Calculated properties

Calculations on orthorhombic CsAuZnSe2 in Cmme, no. 67 (+2.25% shear strain between [001] and [100]) with r2SCAN yield a static dielectric constant of 9.6. With LDA, we obtain for hexagonal iron germanide in P6/mmm, no. 191 (-1.5% biaxial strain in the (10-10) plane) a density of states within about 0.2 eV of the Fermi level of 0.889 states/eV per atom, a spin polarisation near the Fermi level of -33.78 % and a largest spin moment on one atom of 1.599 μB. In the lab, unstrained FeGe (hexagonal, P6/mmm) shows an ordered moment of 1.7 μB (for Fe, neutron diffraction).